First-principles data

Q: What does PET-MAD-S 1.6 (machine-learned potential) give for Sc<sub>2</sub>InAl<sub>2</sub>N<sub>5</sub> [#166] (-3.6% (11-20) biaxial strain, out-of-plane dimension fixed)?
A: The energy relative to the unstrained cell is 50.61 meV/atom and the mean in-plane stress, positive in tension is -23.77 GPa.

Task: estimate the rigid-ion Morse (force field) result for Zr<sub>2</sub>GeSiO<sub>8</sub> [#82] (under uniaxial strain of +1.6% in the [100] direction, other dimensions fixed).
Answer: energy relative to the unstrained cell 3.981 meV/atom and uniaxial stress, positive in tension 7.655 GPa

Task: estimate the PET-OMat-S (machine-learned potential) result for IrPtSi<sub>4</sub> [#123] ([100]–[001] shear strain: +3%).
Answer: energy relative to the unstrained cell 0.839 meV/atom and shear stress 0.562 GPa

Q: What does PET-MAD-S 1.6 (machine-learned potential) give for a sheet of Sc2SeTe2 (+1% uniaxial strain in its plane, at right angles to a shortest lattice vector)?
A: The energy relative to the unstrained cell is 0.634 meV/atom and the uniaxial stress, positive in tension is 0.710 N/m.

Q: What does GGA-PBEsol give for Sr<sub>2</sub>ZrSnO<sub>6</sub> [#87] (biaxially strained by +1% in the (110) plane)?
A: The energy relative to the unstrained cell is 2.943 meV/atom and the mean in-plane stress, positive in tension is 3.515 GPa.

Task: estimate the MACE-MPA-0 (machine-learned potential) result for Au<sub>3</sub>In<sub>5</sub>Sn<sub>3</sub>Sb [#38] (biaxially strained by -0.75% in the (001) plane).
Answer: energy relative to the unstrained cell 0.514 meV/atom and mean in-plane stress, positive in tension -0.407 GPa

Task: estimate the MACE-MPA-0+D3(BJ) (machine-learned potential) result for Sn<sub>2</sub>GeSiO<sub>8</sub> [#65] (under uniaxial strain of -3% in the [010] direction, other dimensions fixed).
Answer: energy relative to the unstrained cell 14.33 meV/atom and uniaxial stress, positive in tension -15.50 GPa

Task: estimate the PET-OMat-S (machine-learned potential) result for Mn<sub>2</sub>PtNi<sub>5</sub> [#47] (under uniaxial strain of -1% in the [100] direction).
Answer: energy relative to the unstrained cell 0.592 meV/atom and uniaxial stress, positive in tension -1.519 GPa

Q: What does PET-OMAD-S (machine-learned potential) give for TaTiSi<sub>2</sub> [#65] (biaxially strained by +0.8% in the (010) plane)?
A: The energy relative to the unstrained cell is 2.016 meV/atom and the mean in-plane stress, positive in tension is 2.644 GPa.

Task: estimate the SevenNet-0 (machine-learned potential) result for Li4TiO4 [Cmcm] (+6.75% shear strain between [001] and [010]).
Answer: energy relative to the unstrained cell 5.871 meV/atom and shear stress 2.704 GPa

Task: estimate the CHGNet 0.3.0+D3(BJ) (machine-learned potential) result for AlBNP [P-6m2] (+1% uniaxial strain along [11-20]).
Answer: energy relative to the unstrained cell 0.754 meV/atom and uniaxial stress, positive in tension 1.562 GPa

Q: What does GFN1-xTB (tight binding) give for Si5GeN8 [Pm] (+3% uniaxial strain along [100], other dimensions held)?
A: The energy relative to the unstrained cell is 9.085 meV/atom and the uniaxial stress, positive in tension is 8.290 GPa.

Task: estimate the GGA-PBEsol result for Ba<sub>2</sub>MnFeO<sub>6</sub> [#123] (biaxially strained by +1% in the (001) plane) (remark: doubtful).
Answer: energy relative to the unstrained cell 2.071 meV/atom

Q: What does PET-OMAD-S (machine-learned potential) give for InGa<sub>2</sub>Bi<sub>3</sub> [#119] (biaxially strained by +2% in the (001) plane)?
A: The energy relative to the unstrained cell is 3.513 meV/atom and the mean in-plane stress, positive in tension is 0.826 GPa.

Q: What does GGA-PBEsol give for Na2ScBiSb [P4/nmm] (+0.8% biaxial strain in the (001) plane) (remark: doubtful)?
A: The energy relative to the unstrained cell is 1.035 meV/atom.

Q: What does PET-MAD-S 1.6 (machine-learned potential) give for Cs<sub>3</sub>Cl<sub>2</sub>Br [#71] (under uniaxial strain of -1.2% in the [100] direction)?
A: The energy relative to the unstrained cell is 0.223 meV/atom and the uniaxial stress, positive in tension is -0.132 GPa.

Q: What does PET-OMat-S (machine-learned potential) give for Ag<sub>2</sub>NiSn [#31] (-2.4% (010) biaxial strain, out-of-plane dimension fixed)?
A: The energy relative to the unstrained cell is 13.81 meV/atom and the mean in-plane stress, positive in tension is -5.804 GPa.

Task: estimate the GGA-PBE result for GaAlN2 [P3m1] (+2% biaxial strain in the (0001) plane).
Answer: energy relative to the unstrained cell 11.37 meV/atom and mean in-plane stress, positive in tension 7.842 GPa

Q: What does MACE-MPA-0 (machine-learned potential) give for MgZnO<sub>2</sub> [#156] (under uniaxial strain of -1.5% in the [11-20] direction)?
A: The energy relative to the unstrained cell is 1.097 meV/atom and the uniaxial stress, positive in tension is -1.931 GPa.

Q: What does PBE+D3(BJ) give for 3R-MoSe<sub>2</sub> (biaxially strained by -2% in the (0001) plane)?
A: The energy relative to the unstrained cell is 11.45 meV/atom and the mean in-plane stress, positive in tension is -4.675 GPa.

Task: estimate the PBE+D3(BJ) result for InGaSSe [#156] (biaxially strained by +1.2% in the (0001) plane).
Answer: energy relative to the unstrained cell 2.112 meV/atom and mean in-plane stress, positive in tension 1.098 GPa

Task: estimate the GGA-PBE result for Cd5SSe2Te2 [R3m] (-4.5% biaxial strain in the (0001) plane).
Answer: energy relative to the unstrained cell 31.91 meV/atom and mean in-plane stress, positive in tension -3.542 GPa

Q: What does r²SCAN give for GeSiO<sub>4</sub> [#4] (under uniaxial strain of +0.5% in the [100] direction)?
A: The energy relative to the unstrained cell is -0.004 meV/atom and the uniaxial stress, positive in tension is 0.273 GPa.

Q: What does PET-MAD-S 1.6 (machine-learned potential) give for SnSiC2 [P3m1] (-1.5% uniaxial strain along [1-100])?
A: The energy relative to the unstrained cell is 2.856 meV/atom and the uniaxial stress, positive in tension is -4.625 GPa.

Task: estimate the CHGNet 0.3.0 (machine-learned potential) result for LaCrGe3 [P63/mmc] (-3% biaxial strain in the (0001) plane, other dimensions held).
Answer: energy relative to the unstrained cell 18.80 meV/atom and mean in-plane stress, positive in tension -5.874 GPa

Q: What does GGA-PBE give for SnSi<sub>3</sub> [#160] (under uniaxial strain of +1.5% in the [0001] direction)?
A: The energy relative to the unstrained cell is 2.296 meV/atom and the uniaxial stress, positive in tension is 2.050 GPa.

Task: estimate the RPBE result for Ta2O5 [Cmmm] (+1% biaxial strain in the (100) plane).
Answer: energy relative to the unstrained cell 3.959 meV/atom and mean in-plane stress, positive in tension 4.309 GPa

Task: estimate the r²SCAN result for La<sub>2</sub>SSe<sub>2</sub> [#187] (biaxially strained by +2.4% in the (10-10) plane).
Answer: energy relative to the unstrained cell 7.978 meV/atom and mean in-plane stress, positive in tension 1.483 GPa

Q: What does r²SCAN give for In<sub>2</sub>GaAlS<sub>5</sub>O [#8] (under uniaxial strain of -1.2% in the [010] direction)?
A: The energy relative to the unstrained cell is 1.185 meV/atom and the uniaxial stress, positive in tension is -1.580 GPa.

Q: What does GGA-PBEsol give for In<sub>2</sub>Ga<sub>2</sub>P<sub>3</sub>As [#160] (under uniaxial strain of -1.5% in the [0001] direction)?
A: The energy relative to the unstrained cell is 2.176 meV/atom and the uniaxial stress, positive in tension is -1.917 GPa.

Task: estimate the PET-MAD-S 1.6 (machine-learned potential) result for MnRuP2 [P21/m] (-4.5% biaxial strain in the (100) plane).
Answer: energy relative to the unstrained cell 64.88 meV/atom and mean in-plane stress, positive in tension -20.94 GPa

Q: What does EAM (force field) give for FePt2Ni [P4/mmm] (-2.4% uniaxial strain along [001])?
A: The energy relative to the unstrained cell is 1.003 meV/atom and the uniaxial stress, positive in tension is -0.938 GPa.